formula & space group & system & theory & remark & result \\
\hline
Na$_{2}$Ag$_{2}$SeTe & P$\bar{6}$m2 & - & r2SCAN0 & - & calculated E$_{g}$ (direct) 1.439 eV \\
Mg$_{6}$PtIn$_{2}$ & P$\bar{6}$2m & - & MACE-MPA-0 (machine-learned potential) & - & c$_{44}$ 19.70 GPa; ν$_{H}$ 0.305; longitudinal wave speed c$_{L}$ in a polycrystal 3.665 km/s; polycrystalline shear wave velocity 1.940 km/s; Θ$_{D}$ (elastic) 231.2 K \\
C$_{3}$Si$_{5}$ & R3m & - & optB88-vdW & - & average DOS within approximately ±0.2 eV of the Fermi level 0.154 states/eV per atom \\
Co$_{2}$Fe & C2/c & - & PBEsol+DMFT & - & long-time d-shell moment in the paramagnet (maximum over sites) 1.299 μ_B; largest instantaneous d-shell magnetic moment 2.195 μ_B; effective mass enhancement 2.204 \\
Y$_{2}$CN$_{2}$O$_{2}$ & P$\bar{3}$m1 & - & LDA & doubtful: it includes the strain energy of another functional's geometry & ΔE$_{f}$ -2.46 eV/atom \\
FeTe5 & C2/m & - & r2SCAN & doubtful & average DOS within approximately ±0.4 eV of the Fermi level 0.426 states/eV per atom; frequency of the highest optical mode at Γ in the computed cell 187.9 cm^-1; largest local spin magnetic moment μ$_{spin}$ 3.201 μ_B \\
Pb4MgSe2Te3 & R3m & - & GFN1-xTB (tight binding) & without LO-TO splitting & highest optical phonon frequency at Γ 218 cm^-1 \\
TiZrTa$_{2}$Ge$_{2}$ & I4mm & - & r2SCAN & - & calculated E$_{g}$ 0.00 eV \\
Mg$_{2}$CdO$_{3}$ & P$\bar{3}$m1 & +1.6% isotropic strain within the (10$\bar{1}$0) plane & r2SCAN & - & calculated E$_{g}$ 2.48 eV \\
CdZnO2 & I-42d & - & HSE06 & - & calculated E$_{g}$ (direct) 1.476 eV \\
ScPtZn & P$\bar{6}$2m & - & PBEsol & - & lowest q = 0 optical phonon frequency ν$_{opt}$ (minus sign if imaginary) 74.27 cm^-1 \\
Pb$_{3}$SnS$_{2}$Se$_{2}$ & R$\bar{3}$m & - & TPSS & doubtful: the gap is so narrow that the bands may be crossed or inverted & calculated E$_{g}$ (direct) 0.142 eV \\